First-principles data

crystal	symmetry	system	method	remark	result
SnCs2PCl	P-6m2	-	LDA	-	atomic volume 39 Å^3/atom
FeMn2Si	Fm-3m	-	SevenNet-l3i5 (machine-learned potential)	not the ground state	GH 78.32 GPa; E_VRH 209.6 GPa; elastic tensor component C11 247.9 GPa; elastic tensor component C12 199.3 GPa; elastic tensor component C44 162.3 GPa; Voigt-Reuss-Hill Poisson ratio ν_VRH 0.338
ScSbS3	-	nanosheet	PBEsol	-	hole eff. mass (directional harmonic avg.) 0.458 m_0
FeRbPBr	Cc	-	r2SCAN	doubtful: it includes the strain energy of another functional's geometry	ΔHf -0.5 eV per atom
Ga2InAlO6	P-3m1	-	PBEsol	-	atomic volume 11 Å^3/atom
NiCo3Fe2	Cm	-	EAM (force field)	-	GH 52.99 GPa; E_VRH 144.2 GPa
rock-salt YAs	Fm-3m	-	revPBE	-	electronic DOS in a window of about ±0.2 eV centered on the Fermi energy 0.111 states/eV per atom; isotropically averaged Drude plasma energy 2.433 eV; ρ0λ averaged over transport directions 59.54 10⁻¹⁶ Ω m²
Hf2TiSiO8	I-4m2	+1.2% uniaxial strain along [110]	HSE03	-	computed lowest direct bandgap 5.269 eV
Fe5B2Si	I4/mcm	-1.6% (001) biaxial strain	PBE	doubtful	ΔE vs. the undeformed cell 5.268 meV per atom
KBTe2	Cm	at 5 GPa	PBEsol	-	atomic volume 25 Å^3/atom
CeLuB6C6	R3m	-	PW91	doubtful	electronic DOS in a window of about ±0.4 eV centered on the Fermi energy 0.450 states/eV per atom
CdMgSn2O6	R3	-	PBE	-	electron effective mass 0.22 m_0